{"compound": "amorphous Ga-Zn oxide (Ga:Zn = 1:5)", "system": "Zn atom (bonded to 4 O; 3.51 Å from the defect) at an O vacancy holding two H (charge 0; as two H on metals; the missing O was bonded to 4 Zn; nearest metals Zn at 1.6 Å, Zn at 2.1 Å, Zn at 2.1 Å, Zn at 2.7 Å and Zn at 3.5 Å)", "method": "LAK on r2SCAN geometries", "remark": "such values missed their lab check; a learned potential made the glass; includes a lasting rearrangement of the glass", "⁶⁷Zn quadrupolar coupling constant C_Q [MHz]": 18.7}
{"compound": "N_O near the a-Al2O3/a-In3GaZn2O8 interface", "system": "0.1 Å deep in a-In3GaZn2O8, measured from interface 1", "method": "TASK", "remark": "one site in one model; shallow levels aren't counted; includes a wider rearrangement of the stack; a more oxidized form may be more stable; its depth differs with its charge", "stable charge state at the VBM of amorphous In3GaZn2O8 [e]": 5, "stable defect charge for the Fermi level at the bottom of the conduction band of amorphous In3GaZn2O8 [e]": -1}
{"compound": "HF-mediated Mo–O bond scission in the MoO3 model cluster MoO2(OH)-OMoO2OH in water", "system": "4 added explicit waters, c(etchant) = 1 mol/L, via initial addition of the new group to the metal", "method": "PBE0-D3(BJ)/SMD//B3LYP-D4", "remark": "this method missed its lab check; the metal has fewer neighbors than in many solids, so may react far more easily than its film; the metal may hold too few waters; ωB97M-V's barriers on metals are below measured ones; forms with a further bridge, which can be much lower, were left out", "Gibbs free energy of activation ΔG‡ at 25 °C for the greatest climb from the reactants or any previously reached minimum [kJ/mol]": 50.3, "log10 of the reaction rate per bond in 1/s from the Eyring equation at 25 °C with 1 M etchant": 4.0}
{"compound": "amorphous SiO2 presenting 1.4 free OH per nm²", "system": "ligand transfer O* + POCl3 → O-POCl2* + Cl*, which hands Cl to a top Si atom (originally bonded to 4 O), lateral cell area of 1.45 nm²", "method": "transition-state theory on ωB97M-V//r2SCAN+rVV10", "remark": "not checked against measurements; a lower path may exist; one patch of a glass that a learned potential made; the site is in a strained three-membered ring; the surface is metastable, as it has a lower form", "base-10 logarithm of the forward rate per unoccupied site in s⁻¹, from the gas at 1 Torr, 150 °C": -18.8, "base-10 logarithm of the forward rate per unoccupied site in s⁻¹, from the gas at 1 Torr, 250 °C": -15.2, "base-10 logarithm of the forward rate per unoccupied site in s⁻¹, from the gas at 1 Torr, 350 °C": -12.7, "common logarithm of the elementary-step rate constant in s⁻¹ at 150 °C, referenced to the adsorbed state": -16.6, "common logarithm of the elementary-step rate constant in s⁻¹ at 250 °C, referenced to the adsorbed state": -11.2, "common logarithm of the elementary-step rate constant in s⁻¹ at 350 °C, referenced to the adsorbed state": -7.5}
{"compound": "c-Si", "system": "C_Si-C_Si pair, total magnetization (μB): 0 for q = 0, 1 for q = -1", "method": "hybrid DFT (HSE06)", "remark": "the spin is unsure; may be a broken-symmetry spin state; the pair isn't bound at some charges; other motions may carry the capture; such barriers missed their lab check, and real ones can be far lower", "Marcus-theory energy barrier to electron capture, initial charge 0 [eV]": 0.73}
{"compound": "amorphous In-Ga-Zn oxide (In:Ga:Zn = 1:4:1)", "system": "O atom (bonded to 1 In, 2 Ga and 1 Zn; 2.80 Å from the defect) at an O vacancy holding one H (charge -1; as H on metal; the missing O was bonded to 2 Ga and 1 Zn; nearest metals Ga at 1.3 Å, Ga at 1.7 Å, Zn at 2.1 Å, Ga at 3.0 Å and Ga at 3.5 Å)", "method": "DFT (r2SCAN)", "remark": "such values missed their lab check; a learned potential made the glass; metals trap two of the electrons, and in HSE06 such forms are almost never as stable as charge +1", "oxygen-17 quadrupolar coupling C_Q [MHz]": -4.40, "η (EFG)": 0.88}
{"compound": "Si vacancy near the interface of a HfO2/SiO2 stack on Si(110)", "system": "in Si, d = 4.4 Å from interface 1 (top Si(110) face/SiO2), site CN = 4 (Si)", "method": "hybrid DFT (HSE06)", "remark": "one site in one model; this method missed its lab check", "isotropic 29Si hyperfine splitting constant of the atom bearing the most spin density, in the +1 charge state [MHz]": -289.6}
{"compound": "grain-boundary diffusion of Co in the fcc Cu Σ5 (001) twist boundary", "method": "RPBE", "remark": "the same calculation in r2SCAN missed its lab check", "solute segregation energy from the preferred site in bulk copper (negative for binding) [eV]": 0.07}
{"compound": "Hf_Si near the HfO2/Si(001) interface", "system": "1.3 Å into the Si from interface 2, the lower (001) face of Si against HfO2, at a site bonded to 4 Si, Fermi level at the VBM of Si, against hcp Hf and Si", "method": "hybrid DFT (HSE06)", "remark": "one site in one model; includes a wider rearrangement of the stack; its depth differs with its charge; a hybrid's energy for a metal is a doubtful reference; not checked against measurements", "ΔEf, charge state +1 [eV]": 1.96}
{"compound": "hexagonal La2O3", "space_group": "P-3m1, no. 164", "system": "Hf_La-V_La pair, charge +1, spin 1/2, about C1 symmetry, nucleus: La with 7 O at 2.26 to 2.81 Å, 3.35 Å from the atom with the most spin", "method": "r2SCAN on HSE06 geometries", "remark": "a lower, rearranged state exists", "net spin within the atom's Voronoi cell [electrons]": 0.005}
{"compound": "GaN(0001) with an Cl to top-Ga ratio of 3:4", "system": "one impact of a neutral 35 eV Ar atom, incident normally, aim point 0.1 Å from the uppermost atom, Cl, path passing Cl 2.1 Å above the top at 0.13 Å and Ga at the top at 0.40 Å, slab at 0 K", "method": "r2SCAN molecular dynamics", "remark": "one trajectory, not a mean", "Ar projectile depth at deepest penetration (from the topmost host atom, positive downward) [angstrom]": -3.11, "minimum projectile–Cl distance along the trajectory [angstrom]": 1.48, "minimum projectile–Ga distance along the trajectory [angstrom]": 3.25, "maximum N recoil energy in the slab [eV]": 2.06, "maximum Ga recoil energy in the slab [eV]": 20.64, "maximum Cl recoil energy in the slab [eV]": 16.14}
{"compound": "(0001)-oriented β-Si3N4 with 6.0 NH2 and 6.0 NH surface species per nm²", "system": "band of the Si-N stretch of NH2 bonded to Si (mixed with the motion of the slab's own bonds; 6 modes per cell) at the reacting site before the step N-MoF5* + NH3 → N-MoF4(NH2)* + HF (earlier: MoF6 binds at N-H and loses F as HF; one surface proton had also moved), lateral cell size 1.5 nm²", "method": "r2SCAN+rVV10", "remark": "not checked against measurements; less sure, as it couples to atoms that were held", "infrared intensity per cell for polarization perpendicular to the surface [km/mol]": 76}